Calculated properties

Q: What does r2SCAN+rVV10 give for SbO2 (Pnna)?
A: The net magnetic moment μ is 0.00 μB per atom.

Q: What does r2SCAN give for ScMgPd3 (I4mm)?
A: The net magnetic moment μ is 0.00 μB per atom.

Task: estimate the r2SCAN result for RhIrB2 (#187).
Answer: net magnetic moment μ 0.00 μB per atom

Task: estimate the PBEsol result for CaNi2Ge2 (I4/mmm).
Answer: net magnetic moment μ 0.00 μB per atom

Task: estimate the r2SCAN result for ZrNiPt2 (#63).
Answer: net magnetic moment μ 0.00 μB per atom

Task: estimate the r2SCAN result for Sc3CdO (#221).
Answer: net magnetic moment μ 0.00 μB per atom

Q: What does r2SCAN+rVV10 give for NbTe2 (R-3m) (remark: the magnetic order is undecided)?
A: The net magnetic moment μ is 0.00 μB per atom.

Task: estimate the r2SCAN result for LuCo2Si2 (#139).
Answer: net magnetic moment μ 0.00 μB per atom

Task: estimate the r2SCAN+rVV10 result for Ba4BiS5 (#87).
Answer: net magnetic moment μ 0.02 μB per atom

Task: estimate the r2SCAN+D4 result for GaTeBr3Cl4 (#198).
Answer: net magnetic moment μ 0.00 μB per atom

Q: What does r2SCAN give for lithium orthotantalate (#139)?
A: The net magnetic moment μ is 0.00 μB per atom.

Task: estimate the r2SCAN result for Na3Y2SbO4 (#164).
Answer: net magnetic moment μ 0.00 μB per atom

Q: What does rev-vdW-DF2 give for calcium magnesium silicide (#129)?
A: The net magnetic moment μ is 0.00 μB per atom.

Q: What does r2SCAN give for KNa2B3O6 (P21/c)?
A: The net magnetic moment μ is 0.00 μB per atom.

Task: estimate the r2SCAN+rVV10 result for Li2HgSiTe4 (#121).
Answer: net magnetic moment μ 0.00 μB per atom

Task: estimate the r2SCAN result for RhPdBe2 (Cmcm).
Answer: net magnetic moment μ 0.00 μB per atom

Task: estimate the r2SCAN result for LaAu3In3Sn (#25).
Answer: net magnetic moment μ 0.00 μB per atom

Task: estimate the r2SCAN result for La3Cu3Sb4 (#220).
Answer: net magnetic moment μ 0.00 μB per atom

Q: What does r2SCAN give for K2CuTaO4 (#123)?
A: The net magnetic moment μ is 0.00 μB per atom.

Q: What does r2SCAN give for Y3P (#62)?
A: The net magnetic moment μ is 0.00 μB per atom.

Q: What does r2SCAN give for NbWB2 (#38)?
A: The net magnetic moment μ is 0.00 μB per atom.

Task: estimate the r2SCAN result for chalcopyrite NaPN2 (#122).
Answer: net magnetic moment μ 0.00 μB per atom

Task: estimate the r2SCAN+U result for Li6CuCo2O6F3 (#162) (remark: the magnetic order is undecided).
Answer: net magnetic moment μ 0.11 μB per atom

Q: What does r2SCAN+rVV10 give for AuScS2 (P63/mmc)?
A: The net magnetic moment μ is 0.00 μB per atom.